First-principles data

compound & space group & case & method & remark & electron effective mass m* [m₀] \\
\hline
ScGaO$_3$ & R32 & - & r2SCAN & - & 0.50 \\
ordered InSe$_{0.5}$S$_{0.5}$ & P3m1 & two-dimensional crystal, 2 layers thick & vdW-DF-C09 & - & 0.19 \\
Sr$_2$ZrSnO$_6$ & I4/m & - & PBE & - & 0.50 \\
ordered Hf$_{0.5}$Zr$_{0.5}$GeO$_4$ & P2 & - & PBE & - & 0.63 \\
ordered Si$_{1.5}$Ge$_{1.5}$N$_4$ & R$\bar{3}$m & - & PBE & - & 0.33 \\
tetragonal HfO$_2$ & - & - & PBE & - & 0.86 \\
CsReN2F2 & C2/c & - & PBE & doubtful & 0.50 \\
2H-SnS$_2$ & - & - & r2SCAN+rVV10 & - & 0.43 \\